Computed values

Formula & System & Theory & Length of the shortest gallium–carbon bond [Å] & Longest Ga-C bond distance [Å] & Length of the Ga-O bond to the substrate [Å] & Height relative to the topmost heavy atom of the surface before adsorption [Å] \\
\hline
clean m-HfO$_2$($\bar{1}$11) & Ga atom (bonded to 3 C, and to O of the surface) of intact adsorbed GaEt3, adsorbed at a surface density of 0.76 × 10¹⁴ per cm² & r2SCAN+rVV10 & 1.98 & 2.08 & 1.94 & 1.8 \\